## NbMoSSe3 in P3m1, As substituting for Se (site 1 of 3), 1 in 12
PET-MAD-S 1.6 (machine-learned potential) results
remark: doubtful: it includes the strain energy of another functional's geometry
ΔE_sub: 1.16 eV

## Li₄Au₂GaPb in R3m, Sn_Pb, site fraction 1/4
RPBE+D3 results
remark: doubtful: it includes the strain energy of another functional's geometry
ΔE_sub: -0.43 eV

## SnSi₇ in P4̄3m, B_Si (next to 4 Si), site fraction 1/28
PW91 results
remark: doubtful: it includes the strain energy of another functional's geometry
ΔE_sub: 0.75 eV

## Ca₂NCl in R3̄m, O_N, site fraction 1/7
PBEsol results
ΔE_sub: -2.60 eV

## V₂MoO₈, Sn_V (site 2 of 2) in a sheet, site fraction 1/6
PBE results
ΔE_sub: 5.65 eV

## beta-BeO, Ga_Be, site fraction 1/16
r²SCAN results
ΔE_sub: 6.56 eV

## MoSSe in Cm, As_S (site 4 of 4), site fraction 1/8
MACE-MPA-0+D3(BJ) (machine-learned potential) results
ΔE_sub: 1.74 eV

## NbC in I4/mmm, B_C, +1.6% biaxial strain in the (001) plane, 1/16 doping
PET-OMAD-S (machine-learned potential) results
ΔE_sub: -0.02 eV

## ZrSnSe4 in P2/m, In substituting for Sn, under -3% of biaxial strain in the (100) plane ({0001} on the underlying hexagonal axes), 1 in 4
PET-OMat-S (machine-learned potential) results
remark: doubtful: it includes the strain energy of another functional's geometry
ΔE_sub: 0.13 eV

## Mg₂ZnO₃ in P3̄m1, Cd_Zn, site fraction 1/6
r2SCAN+D3(BJ)-ATM results
remark: doubtful: it includes the strain energy of another functional's geometry
ΔE_sub: 1.13 eV

## InSc5N5Sb in P3m1, Zn substituting for Sc (site 5 of 5), 1 in 15
r2SCAN+SOC results
remark: doubtful: it includes the strain energy of another functional's geometry
ΔE_sub: 4.23 eV

## Ti₆CN₅ in P1̄, B_N (site 1 of 3), site fraction 1/10
r2SCAN+SOC results
remark: doubtful: it includes the strain energy of another functional's geometry
ΔE_sub: 2.68 eV

## TaWN₂ in Pmm2, Bi_Ta (site 2 of 2), site fraction 1/6
r²SCAN results
ΔE_sub: 6.45 eV

## Ti₈C₅ in R3̄m, Sc_Ti (3-fold site), site fraction 1/16
LDA results
remark: doubtful: it includes the strain energy of another functional's geometry
ΔE_sub: 0.43 eV

## LiAl in I41/amd, Mg substituting for Li, under -0.75% of biaxial strain in the (001) plane, 1 in 16
LDA results
remark: doubtful: it includes the strain energy of another functional's geometry
ΔE_sub: 0.86 eV

## SnSi₃CGe₃ in Pmm2, In_Sn, site fraction 1/4
PET-MAD-S 1.6 (machine-learned potential) results
ΔE_sub: -0.05 eV